Calculated properties

crystal; space group; case; theory; remark; result
180° polarization domain wall on the (010) plane of orthorhombic HfO2 (space group No. 29, Pca2_1); -; with the tetragonal pattern reversed and the polar layers in register, which is locally Pbca, at -1% biaxial strain across the polar axis; HSE06 on r2SCAN+rVV10 geometries; not checked against measurements; "calculated band gap (of a single domain, on the supercell's k-mesh) 6.1 eV; calculated band gap (with the walls, on the supercell's k-mesh) 6.0 eV; valence band edge relative to a single domain's -0.01 eV; conduction band edge relative to a single domain's -0.09 eV"
ZnTe; F-43m, No. 216; glide on (111) with slip vector 1/2[1-10], in the shuffle set, under 2% compressive biaxial strain in the plane; PBEsol on r2SCAN geometries; not checked against measurements; unstable stacking fault energy (also relaxed sideways) 599 mJ/m²